Simulation summary

amorphous oxide with a metal composition of In:Ga:Zn = 1:4:1, random atom, without defects | HSE06 ΔSCF on r2SCAN geometries (remark: not checked against measurements; a learned potential made the glass) | core-level O 1s binding-energy shift (relative to its element's mean in the defect-free film, mean over the 3 sites where it's bonded to 2 Ga and 1 Zn): 0.21 eV | core-level O 1s binding-energy shift (relative to its element's mean in the defect-free film, mean over the 7 sites where it's bonded to 3 Ga): 0.12 eV | core-level O 1s binding-energy shift (relative to its element's mean in the defect-free film, mean over the 3 sites where it's bonded to 1 In and 2 Ga): 0.06 eV | core-level Zn 2p binding-energy shift (relative to its element's mean in the defect-free film, mean over 4 sites): 0.30 eV | core-level Zn 2p binding-energy shift (relative to its element's mean in the defect-free film, lowest of 4 sites): 0.03 eV | core-level Zn 2p binding-energy shift (relative to its element's mean in the defect-free film, highest of 4 sites): 0.66 eV
IGZO (InGaZnO$_4$) (P2/m), nitrogen at an interstitial site, ordered cations, spin moment of 1 μB in the +2 charge state and 2 μB in the +1 charge state, with the +2 state in a metastable geometry | DD-r2SCAN (remark: one charge is never the lowest (negative U); from an extrapolated curve; such values missed their lab check) | relaxation energy (charge +2, from the geometry of charge +1): 1.61 eV | Huang Rhys factor (charge +2, from the geometry of charge +1): 53
substitutional F on the O site in amorphous Ga-Zn-O (Ga:Zn = 1:1), 3-fold O site, pre-defect distances 1.80/1.83 Å to Ga and 1.95 Å to Zn | r2SCAN (remark: a learned potential made the glass; not checked against measurements; one site in one model; in a larger cell the conduction band may take its electrons) | transition level below conduction band (+1/-1): -0.66 eV
silica (SiO$_2$) (P3$_1$21), α-quartz prototype, biaxial tensile loading, ε$_{xx}$ = ε$_{yy}$, σ$_{zz}$ = 0, z ⊥ (10$\bar{1}$0) | r2SCAN (remark: past the peak, where the crystal may have given way) | volume change (at 23% biaxial strain): 35.6 %
Cp overlayer on the (110) face of tungsten, A = 1.14 nm² | r2SCAN+rVV10//rev-vdW-DF2 (remark: not checked against measurements; a forced packing, past saturation) | mean formation energy per adsorbate (4.4 per nm², against CH4(g) and H2(g)): 5.21 eV
alpha-quartz germanium dioxide (P3$_1$21), indium on the germanium site | r2SCAN with HSE06 band edges + a polaron self-interaction correction (remark: this method missed its lab check on levels) | zero phonon line (electron capture at charge 0): 3.14 eV | relaxation energy (electron capture at charge 0): 1.29 eV | mean phonon energy (electron capture at charge 0): 53 meV | lower bound on the Huang Rhys factor (electron capture at charge 0): 24.6 | classical barrier to nonradiative capture (electron capture at charge 0): 0.66 eV | emission width at 300 K (electron capture at charge 0): 0.70 eV
amorphous In$_2$O$_3$ (a-In$_2$O$_3$), In atom (neighbours O at 2.12, 2.15, 2.18, 2.21 and 2.26 Å; H at 1.91 Å; nearest metal In at 3.23 Å; 1.91 Å from the defect) at an O vacancy holding one H (charge +1; as H on metal; the missing O was bonded to 4 In; nearest metals In at 1.9 Å, In at 2.2 Å, In at 2.3 Å, In at 2.5 Å and In at 3.7 Å) | HSE06 ΔSCF on r2SCAN geometries (remark: not checked against measurements; a learned potential made the glass; without the cell's charged background, about 0.2 eV higher per unit of positive charge) | core-level In 3d binding-energy shift (relative to its element's mean in the defect-free film): 0.04 eV
gaseous GeCl3(OSiMe3)⁻, doublet, anion of: trichloro(trimethylsiloxy)germane | ωB97X-D3(BJ) | largest Cl-Ge-O angle: 102 degrees
C dangling bond (backed by three Si, a C adatom over a second-layer C) near the interface of nitrided SiO2 on the polar faces of 4H-SiC, 0.5 Å into the amorphous SiO2 from interface 1, the Si face, (0001), of 4H-SiC against nitrided SiO2, total charge +1, reaction: C-H + H in a bond of the channel → bare C + H2 | HISS (remark: one path at one site in one model; the bonds that change differ from those named; an end point may not be fully relaxed; the path dips below its end; the same calculation in HSE06 missed its lab check) | reaction energy (final less initial state): 0.05 eV
chlorine-terminated silicon (100) in the 2×1 reconstruction (one Cl at each end of every dimer), one impact of a neutral 25 eV Ar atom, incident along the normal, aimed at a point 0.1 Å from the highest Si atom, on a line that passes 0.75 Å from Cl 1.9 Å above the top and 0.10 Å from Si at the top, slab at 0 K, at the moment of the greatest force on the projectile | PBEsol on r2SCAN geometries (remark: not checked against measurements; one trajectory, not a mean) | potential energy (relative to the slab at rest and the projectile far away): 10.01 eV
aluminum (Al) (Fm$\bar{3}$m), decohesion at a (111) layer of nickel atoms substituting for aluminum, nickel sheet concentration 3.63/nm², equivalent to 1 in every 4 primitive planar cells, neutral supercell, split at an interlayer distance of 2.30 Å | r2SCAN+rVV10 on r2SCAN geometries (remark: not checked against measurements) | relaxed work of separation (both faces together): 2.31 J/m²
gas-phase dissociation BMe(NEt2) → B(NEt2) + CH3 | r2SCAN-D4//ωB97X-D3(BJ) (remark: not checked against measurements) | bond dissociation energy at 0 K: 3.07 eV
diamond-cubic germanium (Fd$\bar{3}$m), substitutional magnesium, defects of charge -2 at 1 × 10²⁰ cm⁻³, no scattering by free electrons or holes | HSE06 (partly with r2SCAN force constants) + T-matrix and Boltzmann transport (remark: the same calculation in r2SCAN missed its lab check on dopants that give free carriers) | lattice thermal conductivity at 200 K: 53.0 W/(m K) | lattice thermal conductivity at 400 K: 30.4 W/(m K) | lattice thermal conductivity at 600 K: 21.5 W/(m K)
dissociation AlH(Me-amd)* → AlH* + Me-amd* on the Al/Ir-terminated IrAl(110) surface, Me-amd: N,N'-dimethylacetamidinate | harmonic transition-state theory on optB88-vdW//rev-vdW-DF2 (remark: the same calculation in rev-vdW-DF2 missed its lab check on barriers) | log10 of the backward rate constant in s⁻¹ (300 °C, per site at unit coverages): 10.7
gas-phase dissociative ionization e⁻ + NHMe → NMe + H⁺ + 2 e⁻, parent molecule: methylaminyl radical | CCSD(T)//ωB97X-D3(BJ) (remark: not checked against measurements) | thermochemical threshold energy at 0 K: 17.18 eV
CHC(a) → C2(a) + H(a) on the Mo(110) facet | harmonic transition-state theory on RPBE//rev-vdW-DF2 | log10 of the forward rate constant in s⁻¹ (200 °C): 3.3 | log10 of the forward rate constant in s⁻¹ (300 °C): 5.0 | log10 of the forward rate constant in s⁻¹ (400 °C): 6.3 | log10 of the backward rate constant in s⁻¹ (300 °C, per site at unit coverages): 3.4